DFT results

In3Al2GaZn3O12 (Cm) | PBE | energy of mixing ΔE_mix (reference states: InGaZnO4 and InAlZnO4, both in space group R3m) -1.996 meV per atom